| crystal | symmetry | functional | remark | result |
|---|---|---|---|---|
| CaCuAl4Ge2 | R-3m | PET-OMat-S (machine-learned potential) | - | Hill shear modulus 39.36 GPa; VRH Young's modulus 98.16 GPa; C11 126.7 GPa; C12 42.72 GPa; C13 34.20 GPa; C33 108.9 GPa |
| NiZn2Ga | P63/mmc, hexagonal | PET-OMat-S (machine-learned potential) | - | Hill shear modulus 50.78 GPa; VRH Young's modulus 131.1 GPa; C11 192.2 GPa; C12 89.87 GPa; C13 48.91 GPa; C33 183.6 GPa |
| V2Ir3Zn | P4/mmm, tetragonal | MACE-MPA-0 (machine-learned potential) | - | Hill shear modulus 104.8 GPa; VRH Young's modulus 274.1 GPa; C11 421.1 GPa; C12 106.9 GPa; C13 189.0 GPa; C33 318.8 GPa |
| NbMoPt6 | P4/mmm, tetragonal | MACE-MPA-0 (machine-learned potential) | - | Hill shear modulus 91.02 GPa; VRH Young's modulus 244.7 GPa; C11 363.6 GPa; C12 206.4 GPa; C13 213.1 GPa; C33 362.8 GPa |
| TiMnPtZn | I-4m2, tetragonal | MACE-MPA-0 (machine-learned potential) | doubtful | Hill shear modulus 39.67 GPa; VRH Young's modulus 109.9 GPa; highest Γ-point phonon frequency of the simulation cell 234.1 1/cm; Poisson's ratio (Voigt–Reuss–Hill average) 0.385; longitudinal wave speed cL in a polycrystal 4.537 km s⁻¹; polycrystalline transverse sound velocity 1.963 km s⁻¹ |
| Cu8Ga | I4/mmm | MACE-MPA-0 (machine-learned potential) | - | Hill shear modulus 42.86 GPa; VRH Young's modulus 115.4 GPa; C11 211.5 GPa; C12 51.63 GPa; C13 111.3 GPa; C33 156.5 GPa |
| Zn2STe | I-42d | DFT-PBEsol | - | Hill shear modulus 28.81 GPa; VRH Young's modulus 74.92 GPa; C11 86.77 GPa; C12 49.53 GPa; C13 50.84 GPa |
| CoPtNi3Al5 | I4mm, tetragonal | MACE-MPA-0 (machine-learned potential) | - | Hill shear modulus 64.57 GPa; VRH Young's modulus 172.7 GPa; highest Γ-point phonon frequency of the simulation cell 343.1 1/cm; E_rel (reference: P4mm ordering, 18% unlike pairs) 5.139 meV/atom; Poisson's ratio (Voigt–Reuss–Hill average) 0.338; longitudinal wave speed cL in a polycrystal 5.910 km s⁻¹ |
| PbAg2SnS4 | Imma, orthorhombic | PET-MAD-S 1.6 (machine-learned potential) | - | Hill shear modulus 13.62 GPa; VRH Young's modulus 37.38 GPa; energy relative to I222 (form 1) 65.69 meV/atom; Poisson's ratio (Voigt–Reuss–Hill average) 0.372; longitudinal wave speed cL in a polycrystal 3.218 km s⁻¹; polycrystalline transverse sound velocity 1.452 km s⁻¹ |
| Be2Hg2Se3Te | Cm, monoclinic | PET-OMat-S (machine-learned potential) | - | Hill shear modulus 14.50 GPa; VRH Young's modulus 39.52 GPa; Poisson's ratio (Voigt–Reuss–Hill average) 0.362; longitudinal wave speed cL in a polycrystal 3.200 km s⁻¹; polycrystalline transverse sound velocity 1.486 km s⁻¹; Debye temperature from elastic constants 170.9 K |
| BaSrPb | P4/nmm, tetragonal | PET-OMat-S (machine-learned potential) | - | Hill shear modulus 10.65 GPa; VRH Young's modulus 26.82 GPa; C11 34.83 GPa; C12 4.99 GPa; C13 12.85 GPa; C33 38.38 GPa |
| PdLi4 | Immm, orthorhombic | PET-OMAD-S (machine-learned potential) | - | Hill shear modulus 11.60 GPa; VRH Young's modulus 30.81 GPa; Poisson's ratio (Voigt–Reuss–Hill average) 0.328; longitudinal wave speed cL in a polycrystal 3.992 km s⁻¹; polycrystalline transverse sound velocity 2.021 km s⁻¹; Debye temperature from elastic constants 269.5 K |
| BaLu2PdO5 | P4/mbm, tetragonal | SevenNet-0 (machine-learned potential) | - | Hill shear modulus 63.31 GPa; VRH Young's modulus 166.4 GPa; C11 201.6 GPa; C12 126.2 GPa; C13 95.52 GPa; C33 323.0 GPa |
| Pt2Pd3Cu | P4/mmm, tetragonal | PET-OMat-S (machine-learned potential) | - | Hill shear modulus 52.98 GPa; VRH Young's modulus 145.4 GPa; C11 283.8 GPa; C12 128.0 GPa; C13 167.8 GPa; C33 213.5 GPa |
| Mo12As3P | Fm-3 | PET-MAD-S 1.6 (machine-learned potential) | - | Hill shear modulus 99.77 GPa; VRH Young's modulus 260.6 GPa; C11 413.9 GPa; C12 128.3 GPa; C44 78.24 GPa; Poisson's ratio (Voigt–Reuss–Hill average) 0.306 |
| H6FeO3F3 | R3m | PET-OMat-S (machine-learned potential) | not the ground state; doubtful: it relaxed to a cell whose proportions differ from the given one's by over 8% | Hill shear modulus 6.45 GPa; VRH Young's modulus 18.14 GPa; C11 57.82 GPa; C12 37.26 GPa; C13 30.84 GPa; C33 26.99 GPa |